Computed values

With r2SCAN+rVV10, we obtain for the reaction Al(acnac)* + F* + Hacnac(g) → Al(acnac)2* + HF(g) (acnac = 4-iminopent-2-en-2-olate) at a top Al atom (originally bonded to 3 O and 3 F) on fluorinated α-Al2O3(0001), with 15.3 F per nm² (1.37 nm² cell) (remark: not checked against measurements; a state may be metastable; crowded by its periodic images) a ΔE of ligand uptake of 0.04 eV.
Calculations on [SiF₄(OH)₂]2− in water (octahedral, singlet) with B3LYP-D4/C-PCM with no outer waters yield a shortest Si–F bond distance of 1.727 Å, a longest bonded Si–F distance of 1.744 Å and a silicon–hydroxide bond length of 1.769 Å.
With ωB97X-D3(BJ), we obtain for the reactant complex of the gas-phase ligand exchange AlCl3 + Zn(C2H5)2 → Al(C2H5)Cl2 + Zn(C2H5)Cl (singlet) a Zn–Cl separation for the bond created by the reaction of 2.92 Å and a Mayer bond index of the Zn-Cl bond that the reaction creates of 0.12.
Calculations on interstitial Mo in amorphous Ta₂O₅ (charge +5, Fermi level at mid-gap, mean over cells' lowest sites) with PBEsol on r2SCAN geometries (remark: not checked against measurements; a learned potential made the glass) yield a solution energy relative to bulk Mo of -1.51 eV and an incorporation energy relative to an isolated Mo atom of -8.63 eV.